{"formula": "Sr₃Cd₄Sn₄", "sg": "Immm", "xc": "r²SCAN", "total magnetic moment per atom [μ_B/atom]": 0.00}
{"formula": "InAl2P3", "sg": "Cc", "xc": "HSE", "total magnetic moment per atom [μ_B/atom]": 0.00}
{"formula": "Mn7GaN2", "sg": "P4/mmm", "xc": "r²SCAN", "remark": "the magnetic order is undecided", "total magnetic moment per atom [μ_B/atom]": 0.99, "lab value": "Mn3.5Ga0.5N (alloy, perovskite, Pm-3m): saturation moment per atom 0.143 μB (0 K)"}
{"formula": "Zn₄Cr₃P₈O₂₈Te", "sg": "P1", "xc": "r2SCAN+U", "remark": "the magnetic order is undecided", "total magnetic moment per atom [μ_B/atom]": 0.09}
{"formula": "ordered Ba₀.₅Sr₀.₅O₂", "sg": "C2/m", "xc": "r2SCAN0", "total magnetic moment per atom [μ_B/atom]": 0.00}
{"formula": "Ni₂HfSi", "sg": "Pnma", "xc": "r²SCAN", "total magnetic moment per atom [μ_B/atom]": 0.00}
{"formula": "LaTiGe", "sg": "P4/nmm", "xc": "r²SCAN", "total magnetic moment per atom [μ_B/atom]": 0.00}
{"formula": "RhSi₂₉N₄₀", "sg": "Pm", "xc": "r²SCAN", "remark": "the magnetic order is undecided", "total magnetic moment per atom [μ_B/atom]": 0.01}
{"formula": "ordered Hf₀.₅Zr₀.₅", "sg": "P6̄m2", "xc": "r²SCAN", "total magnetic moment per atom [μ_B/atom]": 0.00}
{"formula": "CaCoO₃", "sg": "Cmcm", "xc": "r²SCAN", "remark": "the magnetic order is undecided", "total magnetic moment per atom [μ_B/atom]": 0.20}
{"formula": "ordered Mg₀.₁₂₅Cd₀.₈₇₅O", "sg": "Cm", "xc": "HSE", "total magnetic moment per atom [μ_B/atom]": 0.00}
{"formula": "BeAl₂SiN₄", "sg": "I4̄2m", "xc": "HSE", "total magnetic moment per atom [μ_B/atom]": 0.00}